We ran PBEsol ΔSCF on r2SCAN+rVV10 geometries on a surface Mg atom (bonded to 5 O, and to N of the adsorbate; 0.3 Å above the adsorbate-free surface's top heavy atom) beside the adsorbed product of the step SiMe3(NMe2) → SiMe3* + NMe2* on clean (100)-oriented MgO surface (coverage 0.71 per nm²) (remark: its lab check passed, but had no case like this; its calibration, in a metal, may not carry over; the product may have lower forms) and found that its core-level Mg 2p3/2 binding energy (from the vacuum level of the adsorbate-free surface, calibrated to one measured line) is 53.06 eV.

When a Mg atom (bonded to 7 C, and to O of the surface) of intact adsorbed MgCp2 on hydroxylated α-cristobalite SiO2(101) (single silanols, 4.9 OH/nm²) (coverage 0.61 per nm²) is calculated with PBEsol ΔSCF on r2SCAN+rVV10 geometries (remark: its lab check passed, but had no case like this; partly dissociated, with a bond stretched by over 18%; its calibration, in a metal, may not carry over), the core-level Mg 2p3/2 binding energy (from the vacuum level of the adsorbate-free surface, calibrated to one measured line) is 56.21 eV.